First-principles data

[PBEsol] CsHSe (space group P21/m): atomic volume = 32.5 Å^3/atom
[PBEsol] NiIrMo2Si2 (space group F-43m): atomic volume = 15.2 Å^3/atom